Substitutional Au on the Zn site in ZnInGaO4 (indium gallium zinc oxide) (No. 160) (ordered approximant, +1 charged defect, excl. free-carrier scattering, directional avg.) was studied in PBEsol (partly with r²SCAN force constants) + T-matrix and Boltzmann transport (remark: the same calculation in r2SCAN missed its lab check on dopants that give free carriers; the defect's scattering is probably a little low; the real, disordered material conducts heat much less well), where its defect concentration for a 10% reduction in lattice thermal conductivity at 300 K equals 1.7e+19 cm⁻³ and its defect concentration for a 50% reduction in lattice thermal conductivity at 300 K equals 3.9e+20 cm⁻³.